Simulation summary

TaMoC2 (R3m) by PBEsol => density of states within about 0.2 eV of the Fermi level 0.389 states/eV per atom, mean Fermi velocity 4.952 10⁵ m/s, shear modulus (Hill average) 199.3 GPa, Young's modulus (Hill average) 501.7 GPa, elastic constant C11 589.4 GPa, elastic constant C12 167.6 GPa
RuLaK₂O₆ (Fm3̄m) by PBEsol => density of states within about 0.2 eV of the Fermi level 0.447 states/eV per atom, shear modulus (Hill average) 45.10 GPa, Young's modulus (Hill average) 119.6 GPa, elastic constant C11 244.2 GPa, elastic constant C12 49.59 GPa, elastic constant C44 25.39 GPa
In5N2PAs2 (R3m) by HISS => density of states within about 0.2 eV of the Fermi level 0.054 states/eV per atom
Ni₃RuLu₂ (R3̄m), -2.4% (101̄0) biaxial strain by r2SCAN => density of states within about 0.2 eV of the Fermi level 0.876 states/eV per atom, energy relative to the unstrained cell 12.84 meV/atom, mean in-plane stress, positive in tension -6.091 GPa